Relaxed structures from a DFT study of Te on Si's site next to a vacancy of Si in Si (Fd-3m)

They can include metastable forms and reference structures, such as a clean host or a free molecule. Learned potentials proposed many of the starting structures, and made any amorphous part.

A periodic cell (Si254Te), relaxed in HSE06:
255
Lattice="-10.8781 10.8781 10.8781 10.8781 -10.8781 10.8781 10.8781 10.8781 -10.8781" pbc="T T T"
Si 10.883 8.172 -8.162
Si 9.533 6.831 -6.783
Si 9.511 12.242 -6.803
Si 13.59 8.15 -5.457
Si 10.877 5.445 -5.433
Si 8.155 8.169 -5.431
Si 5.428 10.878 -5.427
Si 10.868 10.878 -5.449
Si 5.438 16.308 -5.425
Si 6.798 6.773 -4.105
Si 12.239 6.799 -4.079
Si 9.513 9.526 -4.074
Si 6.793 12.239 -4.072
Si 4.069 14.953 -4.069
Si 9.533 4.095 -4.046
Si 10.883 2.716 -2.706
Si 8.155 5.447 -2.709
Si 13.59 5.421 -2.729
Si 5.434 8.143 -2.735
Si 10.871 8.155 -2.723
Si 8.157 10.883 -2.712
Si 5.431 13.594 -2.71
Si 4.083 1.364 -1.358
Si 9.514 1.358 -1.353
Si 14.958 1.358 -1.36
Si 6.79 4.085 -1.355
Si 4.062 6.806 -1.364
Si 9.513 6.804 -1.352
Si 14.956 6.763 -1.368
Si 6.793 9.509 -1.369
Si 12.225 9.515 -1.363
Si 4.063 12.235 -1.355
Si 6.797 14.951 -1.351
Si 4.072 17.67 -1.353
Si 12.24 4.071 -1.35
Si -0.001 0.004 -0.001
Si 5.44 -0.001 0.001
Si 10.877 -0.001 0.005
Si 16.318 0.001 -0.001
Si 2.72 2.726 -0.002
Si 8.151 2.721 0.001
Si 13.602 2.714 0.007
Si 0.002 5.444 -0.003
Si 10.868 5.429 0
Si 16.323 5.423 0.002
Si 5.428 5.451 0
Si 13.568 8.112 -0.032
Si 2.689 8.174 -0.002
Si 8.157 8.166 0.005
Si 5.43 10.871 -0.007
Si 2.697 13.593 0.005
Si 5.434 16.311 0.005
Si 2.716 19.037 0.002
Si 4.08 -1.36 1.358
Si 14.961 -1.359 1.364
Si 20.392 -1.353 1.358
Si 1.359 1.366 1.356
Si 6.798 1.358 1.362
Si 12.238 1.356 1.366
Si 17.676 1.362 1.358
Si 4.061 4.102 1.361
Si 9.511 4.075 1.364
Si 14.96 4.072 1.368
Si 6.793 6.806 1.361
Si 12.224 6.779 1.367
Si 1.304 6.85 1.366
Si 4.063 9.523 1.357
Si 9.522 9.524 1.364
Si 1.323 12.25 1.372
Si 6.796 12.231 1.352
Si 4.068 14.951 1.358
Si 1.352 17.678 1.357
Si 2.723 0.007 2.714
Si 8.169 -0.01 2.716
Si 13.598 -0.002 2.726
Si 19.03 0.001 2.721
Si -0.002 2.723 2.718
Si 5.435 2.734 2.714
Si 10.876 2.718 2.723
Si 16.313 2.714 2.734
Si -2.719 5.437 2.724
Si 8.159 5.448 2.719
Si 13.599 5.431 2.726
Si 2.687 5.473 2.714
Si -0.096 8.237 2.711
Si 5.431 8.168 2.716
Si 10.889 8.167 2.722
Si 2.697 10.883 2.714
Si 8.162 10.886 2.719
Si -0.045 13.606 2.727
Si 5.432 13.589 2.711
Si 2.706 16.311 2.716
Si -2.682 16.354 2.736
Si -4.001 14.901 4.024
Si 1.362 -1.35 4.071
Si 6.806 -1.368 4.072
Si 12.246 -1.371 4.084
Si 17.668 -1.355 4.085
Si 4.081 1.368 4.072
Si 9.518 1.355 4.081
Si 14.939 1.361 4.101
Si -4.08 4.078 4.086
Si 1.355 4.087 4.076
Si 6.798 4.086 4.077
Si 12.233 4.076 4.087
Si -1.367 6.806 4.083
Si 4.069 6.81 4.074
Si 9.522 6.805 4.081
Si 14.954 6.789 4.094
Si -4.058 9.525 4.12
Si 1.334 9.525 4.075
Si 6.797 9.527 4.072
Si -1.396 12.233 4.094
Si 4.068 12.236 4.073
Si 6.803 14.944 4.066
Si 1.34 14.954 4.076
Si 4.076 17.667 4.068
Si 8.169 -2.719 5.439
Si 13.61 -2.74 5.43
Si 5.445 0.002 5.423
Si 10.88 -0.003 5.443
Si -2.719 2.719 5.448
Si 2.721 2.727 5.431
Si 8.16 2.724 5.437
Si -0.002 5.443 5.438
Si 10.877 5.438 5.443
Si 5.438 5.453 5.43
Si 2.706 8.166 5.431
Si 8.16 8.172 5.43
Si -0.014 10.882 5.439
Si 5.434 10.883 5.433
Si 2.706 13.594 5.432
Si 5.435 16.298 5.42
Si 13.566 2.714 5.472
Si -2.72 8.141 5.46
Si -5.439 10.862 5.458
Si -2.682 13.615 5.477
Si 6.809 -4.107 6.771
Si 12.242 -4.08 6.798
Si 4.078 -1.368 6.763
Si 9.518 -1.351 6.809
Si 14.94 -1.364 6.806
Si 1.346 1.368 6.778
Si 6.793 1.363 6.791
Si 12.183 1.366 6.849
Si -1.356 4.081 6.805
Si 4.076 4.094 6.789
Si 9.512 4.083 6.805
Si -4.081 6.788 6.816
Si 1.357 6.803 6.799
Si 6.797 6.817 6.788
Si 12.235 6.799 6.803
Si -6.802 9.519 6.817
Si -1.361 9.516 6.805
Si 4.072 9.524 6.792
Si 9.527 9.525 6.793
Si -4.071 12.239 6.8
Si 1.351 12.236 6.8
Si 6.802 12.238 6.792
Si 4.076 14.946 6.789
Si 13.61 -5.448 8.139
Si 5.403 -2.773 8.105
Si 2.69 -0.032 8.112
Si 5.468 2.76 8.144
Si 8.159 5.46 8.14
Si 8.169 -5.439 8.159
Si 10.877 -2.714 8.164
Si 8.167 0.04 8.173
Si 13.567 -0.002 8.174
Si 0.011 2.722 8.167
Si 10.784 2.711 8.235
Si -2.718 5.431 8.172
Si 13.584 5.431 8.166
Si 2.724 5.45 8.159
Si -5.442 8.152 8.169
Si 0 8.159 8.164
Si 5.436 8.169 8.152
Si 10.878 8.164 8.159
Si -8.158 10.881 8.164
Si -2.721 10.876 8.164
Si 2.716 10.88 8.159
Si 8.164 10.882 8.153
Si -5.433 13.596 8.157
Si 5.439 13.594 8.153
Si 6.862 -1.486 9.391
Si 3.987 1.426 9.398
Si 6.806 -6.805 9.511
Si 12.246 -6.794 9.507
Si 9.518 -4.068 9.528
Si 12.183 -1.33 9.548
Si -1.356 1.364 9.523
Si 1.381 4.081 9.526
Si 6.822 4.119 9.524
Si 12.213 4.075 9.525
Si -1.351 6.793 9.525
Si 4.077 6.816 9.519
Si 9.517 6.805 9.515
Si -9.521 9.523 9.52
Si -4.077 9.514 9.524
Si 1.358 9.52 9.523
Si 6.801 9.524 9.514
Si 9.348 1.433 9.681
Si 8.169 -8.162 10.868
Si 8.167 -2.705 10.917
Si 0.007 0.006 10.884
Si 10.792 0.037 10.914
Si -2.716 2.719 10.886
Si 2.761 2.74 10.907
Si 0.016 5.435 10.884
Si 10.864 5.44 10.882
Si 5.441 5.456 10.862
Si -2.714 8.152 10.882
Si 2.72 8.163 10.881
Si 8.157 8.163 10.876
Te 5.552 0.087 10.965
Si 7.878 2.768 11.122
Si 9.518 -6.796 12.233
Si 6.792 -4.087 12.241
Si 1.388 1.356 12.234
Si -1.345 4.075 12.241
Si 9.483 4.093 12.231
Si 1.425 6.745 12.243
Si -4.076 6.791 12.238
Si 6.808 6.799 12.239
Si -1.338 9.496 12.242
Si 3.986 -1.48 12.304
Si 9.346 -1.195 12.31
Si 4.305 3.933 12.25
Si 6.009 2.453 13.337
Si 5.467 -2.734 13.638
Si 2.76 0.029 13.619
Si 7.875 0.246 13.648
Si 0.025 2.718 13.596
Si 2.835 5.342 13.562
Si -2.711 5.436 13.599
Si 0.039 8.124 13.595
Si -5.439 8.153 13.594
Si 5.446 8.157 13.596
Si 4.303 1.371 14.815
Si 1.418 4.061 14.94
Si 4.101 6.77 14.943
Si 1.38 -1.352 14.959
Si -1.346 1.363 14.953
Si -1.34 6.79 14.959
Si 2.834 2.684 16.222
Si 2.723 -2.719 16.329
Si 0.016 0.006 16.314
Si -2.711 2.721 16.314
Si 0.034 5.425 16.303
Si 5.469 5.384 16.262
Si 1.424 1.365 17.624
Si 4.101 4.065 17.649
Si -1.34 4.081 17.668
Si 0.039 2.717 19.003
Si -1.339 1.364 20.375

A periodic cell (Si254Te, net moment 2 μB), relaxed in HSE06:
255
Lattice="-10.8781 10.8781 10.8781 10.8781 -10.8781 10.8781 10.8781 10.8781 -10.8781" pbc="T T T"
Si 10.877 10.877 -10.876
Si 10.855 8.156 -8.156
Si 9.507 6.793 -6.792
Si 14.93 6.767 -6.767
Si 12.206 9.491 -6.767
Si 5.437 5.436 -5.436
Si 10.876 5.437 -5.437
Si 16.324 5.425 -5.425
Si 8.152 8.161 -5.437
Si 13.594 8.156 -5.416
Si 5.437 10.88 -5.439
Si 10.864 10.886 -5.425
Si 4.089 4.07 -4.07
Si 9.517 4.079 -4.079
Si 14.956 4.071 -4.071
Si 6.796 6.799 -4.079
Si 12.231 6.793 -4.069
Si 4.078 9.518 -4.08
Si 9.51 9.517 -4.071
Si 6.799 12.24 -4.08
Si 5.441 2.704 -2.703
Si 10.881 2.721 -2.721
Si 16.319 2.715 -2.714
Si 2.725 5.43 -2.717
Si 8.16 5.443 -2.721
Si 13.599 5.437 -2.713
Si 5.437 8.158 -2.719
Si 10.876 8.161 -2.713
Si 8.153 10.881 -2.715
Si 5.438 13.6 -2.72
Si 9.516 1.368 -1.368
Si 14.955 1.358 -1.357
Si 1.387 4.055 -1.35
Si 6.807 4.078 -1.368
Si 12.237 4.079 -1.358
Si 4.081 6.795 -1.358
Si 9.518 6.799 -1.358
Si 1.361 9.517 -1.36
Si 6.796 9.517 -1.358
Si 4.079 12.236 -1.364
Si 4.248 1.275 -1.274
Si 2.626 18.943 -0.064
Si 10.87 0.005 -0.004
Si 16.316 -0.001 0.001
Si 2.791 2.675 -0.029
Si 8.142 2.704 -0.002
Si 13.596 2.719 0.002
Si 0.015 5.428 -0.003
Si 5.443 5.431 -0.004
Si 10.875 5.436 0.002
Si 2.72 8.157 -0.001
Si 8.157 8.158 0.002
Si 5.438 10.878 0.001
Si 2.718 13.594 -0.004
Si 5.437 16.316 0.002
Te 4.223 -1.216 1.216
Si 6.713 1.275 1.191
Si 1.36 1.384 1.334
Si 9.508 4.07 1.35
Si 9.508 -1.356 1.356
Si 14.955 -1.36 1.36
Si 20.388 -1.357 1.357
Si 12.233 1.358 1.358
Si 17.675 1.364 1.36
Si -1.36 4.085 1.358
Si 4.082 4.07 1.356
Si 14.956 4.08 1.36
Si 1.361 6.797 1.36
Si 6.797 6.795 1.358
Si 12.236 6.798 1.359
Si -1.359 9.518 1.361
Si 4.079 9.517 1.36
Si 9.519 9.518 1.36
Si 1.36 12.236 1.358
Si 6.803 12.236 1.36
Si 4.082 14.949 1.357
Si 1.328 17.646 1.387
Si 8.113 0.029 2.647
Si 5.468 2.675 2.648
Si 10.875 -2.713 2.713
Si 16.315 -2.719 2.719
Si 13.595 0.001 2.718
Si 19.033 0.004 2.72
Si 0 2.727 2.719
Si 10.869 2.717 2.714
Si 16.317 2.725 2.723
Si -2.719 5.443 2.722
Si 2.726 5.436 2.713
Si 8.155 5.43 2.714
Si 13.596 5.44 2.721
Si 0 8.158 2.721
Si 5.44 8.157 2.718
Si 10.878 8.158 2.721
Si -2.721 10.876 2.72
Si 2.719 10.876 2.719
Si 8.164 10.878 2.724
Si -0.003 13.592 2.718
Si 5.443 13.594 2.72
Si 2.716 16.295 2.722
Si 5.503 -2.813 2.813
Si 2.626 0.064 2.813
Si 9.525 -4.077 4.077
Si 14.957 -4.08 4.081
Si 12.236 -1.36 4.078
Si 17.674 -1.358 4.079
Si 6.822 -1.334 4.078
Si -1.361 1.364 4.077
Si 4.105 1.384 4.078
Si 9.493 1.351 4.052
Si 14.956 1.361 4.078
Si -4.081 4.089 4.085
Si 1.362 4.086 4.077
Si 6.789 4.055 4.052
Si 12.232 4.076 4.074
Si -1.364 6.804 4.085
Si 4.078 6.797 4.078
Si 9.515 6.794 4.074
Si -4.082 9.521 4.084
Si 1.358 9.519 4.081
Si 6.799 9.517 4.078
Si -1.361 12.236 4.08
Si 4.081 12.236 4.079
Si 1.353 14.947 4.086
Si -4.082 14.957 4.08
Si 10.882 -5.44 5.44
Si 8.166 -2.718 5.439
Si 13.596 -2.72 5.439
Si 5.437 -0.001 5.44
Si 10.866 0.003 5.423
Si -2.72 2.726 5.441
Si 2.72 2.727 5.439
Si 8.155 2.717 5.424
Si 13.594 2.721 5.435
Si -0.001 5.443 5.44
Si 5.441 5.428 5.423
Si 10.877 5.438 5.435
Si -2.723 8.165 5.448
Si 2.718 8.158 5.439
Si 8.159 8.156 5.435
Si -5.435 10.883 5.447
Si -0.003 10.877 5.442
Si 5.441 10.876 5.439
Si -2.719 13.599 5.436
Si 2.721 13.592 5.441
Si -5.437 5.455 5.451
Si 9.526 -6.802 6.802
Si 6.803 -4.077 6.8
Si 12.243 -4.084 6.802
Si 4.082 -1.357 6.807
Si 9.524 -1.358 6.799
Si 1.362 1.364 6.8
Si 6.801 1.362 6.795
Si 12.231 1.359 6.79
Si -1.363 4.088 6.802
Si 4.081 4.085 6.799
Si 9.515 4.076 6.79
Si 14.959 4.08 6.793
Si -4.089 6.826 6.823
Si 1.354 6.804 6.802
Si 6.797 6.793 6.79
Si 12.24 6.801 6.792
Si -6.796 9.522 6.809
Si -1.37 9.529 6.809
Si 4.078 9.518 6.798
Si 9.518 9.52 6.793
Si -4.071 12.247 6.801
Si 1.359 12.236 6.799
Si 6.8 12.238 6.798
Si 10.893 -8.161 8.162
Si 8.164 -5.44 8.159
Si 5.443 -2.72 8.162
Si 10.881 -2.722 8.158
Si 2.718 0.004 8.162
Si 8.159 0 8.156
Si 13.593 0 8.153
Si -0.002 2.726 8.159
Si 5.439 2.721 8.156
Si 10.876 2.72 8.153
Si 2.716 5.443 8.158
Si 8.158 5.438 8.153
Si 13.598 5.44 8.151
Si -2.723 5.454 8.162
Si -5.411 8.23 8.203
Si -0.01 8.165 8.161
Si 5.439 8.155 8.153
Si 10.878 8.16 8.151
Si -8.087 10.908 8.204
Si -2.736 10.881 8.175
Si 2.718 10.876 8.16
Si 8.161 10.878 8.158
Si 9.522 -9.516 9.516
Si 6.8 -6.798 9.518
Si 4.081 -4.078 9.521
Si 9.527 -4.085 9.52
Si 1.36 -1.358 9.521
Si 6.803 -1.359 9.52
Si -1.359 1.362 9.518
Si 4.079 1.364 9.52
Si 9.519 1.36 9.517
Si -4.077 4.083 9.516
Si 1.353 4.089 9.52
Si 6.799 4.08 9.517
Si 12.24 4.079 9.514
Si -6.773 6.8 9.495
Si -1.385 6.826 9.528
Si 4.078 6.801 9.518
Si 9.517 6.802 9.514
Si 1.355 9.521 9.52
Si 6.797 9.519 9.514
Si -4.164 9.686 9.603
Si -2.764 8.231 10.849
Si 8.161 -8.158 10.878
Si 5.441 -5.439 10.88
Si 2.719 -2.719 10.88
Si 8.164 -2.723 10.878
Si -0.001 0.002 10.88
Si 5.438 -0.001 10.879
Si 10.878 -0.002 10.876
Si -2.719 2.722 10.878
Si 2.715 2.725 10.878
Si 8.153 2.715 10.876
Si 5.437 5.439 10.876
Si 10.864 5.425 10.871
Si -0.012 5.455 10.876
Si 2.717 8.16 10.877
Si 8.154 8.158 10.874
Si 6.799 -4.077 12.239
Si 4.079 -1.36 12.24
Si 1.361 1.361 12.239
Si 6.796 1.358 12.24
Si -1.354 4.08 12.236
Si 4.078 4.08 12.239
Si 9.51 4.071 12.239
Si -4.056 6.8 12.212
Si 1.358 6.8 12.239
Si 6.796 6.8 12.236
Si 5.44 -2.718 13.6
Si 2.72 0.001 13.6
Si 0.003 2.721 13.601
Si 5.436 2.719 13.599
Si -2.712 5.44 13.597
Si 2.718 5.44 13.599
Si 8.152 5.437 13.596
Si 4.078 -4.078 14.959
Si 1.361 -1.36 14.959
Si -1.351 1.359 14.964
Si 4.081 1.358 14.962
Si -4.075 4.079 14.955
Si 1.365 4.076 14.963
Si 2.726 -2.713 16.32
Si 0.016 0.003 16.329
Si -2.714 2.72 16.319
Si 2.725 2.717 16.326
Si 1.387 1.351 17.702
Si 1.36 -1.334 20.373

A periodic cell (Si254Te, charge -1, net moment 1 μB), relaxed in r2SCAN:
255
Lattice="-10.8885 10.8885 10.8885 10.8885 -10.8885 10.8885 10.8885 10.8885 -10.8885" pbc="T T T"
Si 9.525 9.526 -9.525
Si 10.883 8.162 -8.162
Si 9.524 6.799 -6.798
Si 14.969 6.806 -6.797
Si 12.245 9.522 -6.799
Si 9.522 12.248 -6.804
Si 10.89 5.446 -5.431
Si 16.327 5.441 -5.435
Si 8.16 8.164 -5.442
Si 13.606 8.164 -5.432
Si 10.877 10.884 -5.444
Si 8.159 13.612 -5.445
Si 9.524 4.08 -4.078
Si 14.963 4.107 -4.051
Si 6.801 6.798 -4.081
Si 12.248 6.808 -4.06
Si 9.521 9.522 -4.078
Si 6.799 12.249 -4.084
Si 10.891 2.729 -2.712
Si 16.332 2.731 -2.711
Si 8.165 5.443 -2.716
Si 13.624 5.489 -2.667
Si 5.44 8.162 -2.722
Si 10.887 8.177 -2.709
Si 2.721 10.888 -2.723
Si 8.156 10.887 -2.724
Si 5.438 13.615 -2.727
Si 9.523 1.361 -1.362
Si 14.969 1.367 -1.353
Si 20.411 1.362 -1.36
Si 6.801 4.075 -1.365
Si 4.079 6.793 -1.368
Si 9.528 6.805 -1.355
Si 1.364 9.523 -1.361
Si 6.8 9.523 -1.359
Si 9.511 12.248 -1.36
Si 4.083 12.251 -1.362
Si 1.364 14.974 -1.363
Si 6.799 14.972 -1.36
Si 12.249 4.098 -1.349
Si 12.252 9.502 -1.314
Si 10.886 0.001 0.003
Si 16.331 0.002 0.004
Si 2.722 2.713 -0.001
Si 8.166 2.723 0.003
Si 13.612 2.733 0.009
Si 0.004 5.431 0.003
Si 5.441 5.437 -0.001
Si 10.899 5.464 0.016
Si 2.722 8.158 -0.001
Si 8.163 8.165 0.004
Si 0.006 10.881 0.007
Si 5.44 10.888 0.001
Si 10.873 10.894 -0.008
Si 2.721 13.611 0.001
Si 8.156 13.612 0.001
Si -0.001 16.331 0
Si 5.438 16.335 -0.001
Si 2.718 19.053 -0.002
Si 9.525 -1.364 1.362
Si 14.971 -1.362 1.366
Si 1.363 1.352 1.363
Si 6.803 1.358 1.361
Si 12.248 1.366 1.362
Si 17.689 1.366 1.364
Si -1.357 4.075 1.369
Si 4.08 4.077 1.361
Si 9.529 4.09 1.36
Si 14.968 4.104 1.368
Si 1.359 6.801 1.363
Si 6.8 6.801 1.361
Si 12.27 6.848 1.353
Si -1.36 9.523 1.365
Si 4.08 9.526 1.362
Si 9.526 9.524 1.364
Si 1.364 12.249 1.365
Si 6.8 12.247 1.366
Si -1.36 14.969 1.368
Si 4.081 14.973 1.364
Si 1.359 17.693 1.364
Si 5.442 -2.726 2.726
Si 10.884 -2.727 2.726
Si 16.33 -2.726 2.725
Si 2.72 -0.01 2.725
Si 8.165 -0.001 2.725
Si 13.607 0.002 2.724
Si 19.049 0 2.722
Si 0.004 2.712 2.723
Si 5.44 2.715 2.724
Si 10.892 2.731 2.725
Si 16.329 2.732 2.722
Si 2.72 5.439 2.724
Si 8.16 5.439 2.725
Si 13.619 5.481 2.727
Si -0.002 8.159 2.729
Si 5.441 8.165 2.723
Si 10.879 8.157 2.731
Si 2.722 10.889 2.73
Si 8.163 10.884 2.723
Si 0.001 13.606 2.73
Si 5.44 13.61 2.727
Si -2.729 16.324 2.728
Si 2.72 16.333 2.728
Si -2.717 10.853 2.763
Si 9.524 -4.091 4.089
Si 6.804 -1.365 4.087
Si 12.247 -1.364 4.084
Si 17.69 -1.363 4.084
Si 4.079 1.354 4.086
Si 9.53 1.363 4.082
Si 14.969 1.366 4.081
Si -4.085 4.091 4.086
Si 1.36 4.078 4.087
Si 6.799 4.079 4.084
Si 12.259 4.1 4.075
Si -1.366 6.798 4.091
Si 4.079 6.805 4.083
Si 9.516 6.803 4.086
Si 1.359 9.525 4.088
Si 6.8 9.527 4.087
Si -1.356 12.244 4.094
Si 9.528 12.243 4.083
Si 4.079 12.256 4.096
Si 1.36 14.973 4.093
Si 6.801 14.969 4.09
Si 13.608 -2.728 5.444
Si 5.438 -0.008 5.449
Si 10.887 0 5.446
Si 16.326 0.001 5.442
Si 2.718 2.715 5.448
Si 8.167 2.721 5.445
Si 13.609 2.731 5.441
Si -0.001 5.441 5.447
Si 5.44 5.445 5.444
Si 10.888 5.446 5.443
Si 2.72 8.164 5.449
Si 8.16 8.164 5.449
Si 10.899 10.872 5.425
Si -2.726 13.602 5.45
Si 8.166 13.604 5.445
Si 8.159 -2.728 5.453
Si -2.718 8.17 5.451
Si 0.004 10.885 5.458
Si 5.441 10.889 5.451
Si 2.723 13.623 5.465
Si 9.524 -6.81 6.809
Si 6.796 -4.088 6.818
Si 12.248 -4.093 6.803
Si 4.078 -1.36 6.82
Si 9.529 -1.368 6.808
Si 14.969 -1.365 6.804
Si 1.35 1.356 6.806
Si 6.803 1.358 6.801
Si 12.253 1.363 6.802
Si -1.366 4.081 6.807
Si 4.078 4.085 6.804
Si 9.528 4.084 6.804
Si 14.977 4.095 6.794
Si -4.085 6.802 6.798
Si 1.36 6.801 6.811
Si 6.799 6.804 6.81
Si 12.258 6.812 6.789
Si -1.355 9.519 6.815
Si 4.08 9.527 6.812
Si 9.529 9.528 6.799
Si -4.098 12.231 6.789
Si 1.361 12.253 6.816
Si 6.801 12.253 6.813
Si 13.611 -5.465 8.154
Si 8.163 -5.45 8.175
Si 5.414 -2.743 8.188
Si 10.89 -2.73 8.17
Si 2.69 -0.017 8.176
Si 8.174 0.012 8.166
Si -0.01 2.718 8.17
Si 5.452 2.73 8.158
Si 10.892 2.724 8.164
Si -2.729 5.444 8.166
Si 2.718 5.439 8.174
Si 8.167 5.443 8.167
Si 13.609 5.447 8.158
Si -5.448 8.166 8.157
Si 0.005 8.166 8.177
Si 5.44 8.164 8.173
Si 10.891 8.164 8.158
Si -2.725 10.886 8.161
Si 2.722 10.89 8.176
Si 8.166 10.886 8.166
Si -5.445 13.599 8.158
Si 6.79 -6.787 9.547
Si 12.25 -6.816 9.524
Si 9.532 -4.094 9.533
Si 6.87 -1.429 9.486
Si 4.035 1.408 9.479
Si 9.543 1.358 9.53
Si 1.35 4.081 9.533
Si 6.803 4.087 9.53
Si -6.808 6.807 9.523
Si -1.367 6.804 9.529
Si 4.079 6.802 9.534
Si 9.529 6.806 9.525
Si -4.088 9.525 9.523
Si 1.364 9.526 9.537
Si 6.803 9.527 9.531
Si 12.247 9.527 9.523
Si -6.808 12.242 9.522
Si 4.035 -3.995 9.644
Si 8.163 -8.161 10.891
Si 5.445 -5.405 10.914
Si 8.171 -2.763 10.925
Si 2.691 2.712 10.904
Si 8.175 2.722 10.876
Si -0.011 5.443 10.893
Si 5.438 5.439 10.896
Si -2.728 8.166 10.888
Si 2.721 8.163 10.898
Si 8.165 8.163 10.89
Si -5.446 10.885 10.887
Si 10.885 10.886 10.887
Si 2.771 -2.536 11.073
Te 5.2 -0.281 11.168
Si 4.078 4.067 12.248
Si 6.775 -4.057 12.322
Si 1.366 1.31 12.272
Si 6.869 1.4 12.316
Si -1.366 4.077 12.255
Si -4.087 6.804 12.251
Si 1.357 6.798 12.255
Si 6.804 6.801 12.253
Si -6.806 9.522 12.25
Si 2.771 -0.185 13.433
Si 5.348 -2.575 13.47
Si 8.168 -5.448 13.606
Si 0 2.706 13.6
Si 5.415 2.7 13.631
Si -2.728 5.441 13.613
Si 2.718 5.431 13.613
Si 4.138 -4.02 14.909
Si 1.38 -1.357 14.931
Si 6.779 -1.433 14.95
Si 4.038 1.245 14.886
Si 1.36 4.059 14.969
Si 6.796 4.07 14.976
Si 4.08 6.796 14.971
Si 5.429 -5.419 16.307
Si 2.73 -2.728 16.298
Si 5.447 -0.025 16.297
Si 2.735 2.667 16.288
Si 0.002 5.43 16.331
Si 5.438 5.435 16.336
Si 4.08 -1.368 17.674
Si 1.361 1.349 17.68
Si 4.075 4.051 17.671
Si 2.724 -0.009 19.045
Si 0.002 2.712 19.048
